DFT results

With AMSET without the carriers' screening of phonons (r²SCAN's bands fitted to HSE06's, with spin-orbit coupling), we obtain for Ag3Cu8AuO6 in C2/m, monoclinic (temperature: 600, bands: hse06, carriers: electrons, doping: 19) an AMSET-calculated electron mobility μe at 600 K of 11 cm2/V·s, an electron mobility μe at 600 K along the second-highest-mobility axis (AMSET) of 10 cm2/V·s, a relative contribution of polar optical phonons to electron scattering in the pure crystal at 600 K of 85 %, an intrinsic electron–polar-phonon scattering rate at 600 K of 123.7 per ps, an AMSET-calculated mobility at 600 K for an electron concentration of 10¹⁹ cm⁻³ of 9 cm2/V·s and an electrical conductivity σ calculated with AMSET for 10¹⁹ cm⁻³ electron doping at 600 K of 15 S/cm. Calculations on Li2BaSiS4 in I-42m, tetragonal with r2SCAN meta-GGA yield a bulk elastic modulus of 44 GPa. With HSE06 hybrid DFT, we obtain for MgSnVO3F3 in Pmn21 a computed direct band gap of 2.88 eV. With DFT-LDA, we obtain for RePt2 in P-3m1 a volume of 15 Å3/atom. With r²SCAN with the gap of HSE06, with independent particles, we obtain for Zr2CoCuGe2 in I-42d, tetragonal a 365 nm k value of the film of 2.97 and a thin-film refractive index (n) at λ = 365 nm of 3.79. With optB86b-vdW, we obtain for K2Pt3SnS6 in R-3m a theoretical density of 5.76 g cm⁻³ and an energy above the convex hull of competing phases of -10 meV per atom. With r²SCANh, we obtain for Ti4Ta2O13 in Ima2 (remark: without LO-TO splitting) a top zone-centre optical mode of 856 cm-1. With Boltzmann equation in r²SCAN, we obtain for ZnGeN2 (zinc germanium nitride) in Pmc21, orthorhombic (temperature: 300) an orientationally averaged κ_lat at 300 K from r2SCAN of 72.5 W/m-K, a 300 K lattice thermal conductivity (LTC) in the lowest-κ direction from r2SCAN Boltzmann transport calculations of 59.91 W/m-K, an anisotropy factor κ_lat(max)/κ_lat(min) at T = 300 K from the BTE with the r2SCAN meta-GGA of 1.41, a mean fractional phonon linewidth at T = 300 K from r²SCAN Boltzmann transport calculations of 0.59 % and an off-diagonal fraction κOD/κL at 300 K (BTE, r2SCAN) of 0.20 %.